* RbKZn<sub>2</sub>P<sub>2</sub> (space group P-3m1, No. 164): vdW-DF3-opt2 electron band mass 0.12 m_0
* Hg3ZnSe2Te2 (space group Amm2): HISS electron band mass 0.05 m_0
* CdGe3I8 (space group R-3m): rVV10 electron band mass 0.30 m_0
* CdZn<sub>3</sub>Se<sub>2</sub>Te<sub>2</sub> (space group R3m, No. 160): SCAN+rVV10 electron band mass 0.09 m_0